| compound | case | theory | remark | result |
|---|---|---|---|---|
| clean W(110) | ordered monolayer of the thiol C11H22S (R-SH → RS* + ½ H2, R = undec-10-enyl), grafting density 4.04 molecules/nm², 2 per simulation cell | rev-vdW-DF2 | - | n(gauche) for the tail bonds 0 per cell; avg. no. of bonds to substrate 3.5 per molecule; mean molecule–substrate sulfur–tungsten bond distance 2.58 angstrom |
| bare Ru(0001) | ordered monolayer of the phosphonic acid C8H19O3P (R-PO(OH)2 → RPO3H* + ½ H2, R = octyl), 3.17 molecules per nm², 1 per cell | rev-vdW-DF2 | - | n(gauche) for the tail bonds 0 per cell; avg. no. of bonds to substrate 3 per molecule; mean molecule–substrate oxygen–ruthenium bond distance 2.29 angstrom |
| TiO<sub>2</sub> (anatase, (101) surface, no adsorbates) | ordered monolayer of the amine C12H27N (R-NH2 → RNH2*, R = dodecyl), grafting density 5.17 molecules/nm², 2 per simulation cell | rev-vdW-DF2 | - | n(gauche) for the tail bonds 0 per cell; avg. no. of bonds to substrate 1 per molecule; mean molecule–substrate nitrogen–titanium bond distance 2.33 angstrom |
| bare Au(111) | ordered monolayer of the phosphonic acid C8H19O3P (R-PO(OH)2 → RPO3* + H2, R = octyl), 3.92 molecules per nm², 2 per cell | rev-vdW-DF2 | without the herringbone reconstruction | n(gauche) for the tail bonds 0 per cell; avg. no. of bonds to substrate 3 per molecule; mean molecule–substrate oxygen–gold bond distance 2.14 angstrom |
| low-cristobalite SiO<sub>2</sub>(101) with single (non-geminal) silanols at an areal density of 4.9 nm⁻² | ordered monolayer of the aminosilane C16H37NSi (O-H* + R-SiMe2(NMe2) → O-SiMe2R* + HNMe2, R = dodecyl), grafting density 2.45 molecules/nm², 2 per simulation cell | rev-vdW-DF2 | - | n(gauche) for the tail bonds 0 per cell; avg. no. of bonds to substrate 1 per molecule; mean molecule–substrate silicon–oxygen bond distance 1.69 angstrom |
| pristine Cu<sub>2</sub>O(111) | ordered monolayer of the phosphonic acid C11H25O4P (R-PO(OH)2 → RPO3H* + H*, R = 11-hydroxyundecyl, H* on a surface anion), grafting density 3.23 molecules/nm², 1 per simulation cell | rev-vdW-DF2 | a non-stoichiometric surface may be more stable; includes a rearrangement of the surface | n(gauche) for the tail bonds 0 per cell; avg. no. of bonds to substrate 1 per molecule; O(molecule)–Cu(surface) bond length 1.85 angstrom |
| clean monoclinic WO<sub>3</sub>(001) | ordered monolayer of the alcohol C10H5F17O (R-OH → RO* + H*, R = 1H,1H,2H,2H-perfluorodecyl, H* on a surface anion), grafting density 3.69 molecules/nm², 2 per simulation cell | rev-vdW-DF2 | protons moved, so the layer isn't quite the equation's product | n(gauche) for the tail bonds 0 per cell; avg. no. of bonds to substrate 1 per molecule; mean molecule–substrate oxygen–tungsten bond distance 2.27 angstrom |
| bare Cu(100) | ordered monolayer of the thiol C12H26S (R-SH → RS* + ½ H2, R = dodecyl), 4.51 molecules per nm², 2 per cell | rev-vdW-DF2 | without the metal adatoms that real thiolates bind | n(gauche) for the tail bonds 0 per cell; avg. no. of bonds to substrate 4 per molecule; mean molecule–substrate sulfur–copper bond distance 2.35 angstrom |
| clean Ta(110) | ordered monolayer of the phosphonic acid C18H39O3P (R-PO(OH)2 → RPO3H* + ½ H2, R = octadecyl), grafting density 5.21 molecules/nm², 2 per simulation cell | rev-vdW-DF2 | - | n(gauche) for the tail bonds 0 per cell; avg. no. of bonds to substrate 3.5 per molecule; mean molecule–substrate oxygen–tantalum bond distance 2.34 angstrom |
| bare Mo(110) | ordered monolayer of the amine C10H6F17N (R-NH2 → RNH2*, R = 1H,1H,2H,2H-perfluorodecyl), 2.38 molecules per nm², 1 per cell | rev-vdW-DF2 | - | n(gauche) for the tail bonds 0 per cell; avg. no. of bonds to substrate 1 per molecule; N(molecule)–Mo(surface) bond length 2.32 angstrom |
| bare α-Al<sub>2</sub>O<sub>3</sub>(0001) slab | ordered monolayer of the thiol C12H26S (R-SH → RS* + H*, R = dodecyl, H* on a surface anion), grafting density 5.11 molecules/nm², 1 per simulation cell | rev-vdW-DF2 | - | n(gauche) for the tail bonds 0 per cell; avg. no. of bonds to substrate 1 per molecule; S(molecule)–Al(surface) bond length 2.21 angstrom |
| bare wurtzite ZnO(10-10) | ordered monolayer of the thiol C18H38S (R-SH → RS* + H*, R = octadecyl, H* on a surface anion), grafting density 3.98 molecules/nm², 2 per simulation cell | rev-vdW-DF2 | - | n(gauche) for the tail bonds 0 per cell; avg. no. of bonds to substrate 1.5 per molecule; mean molecule–substrate sulfur–zinc bond distance 2.35 angstrom |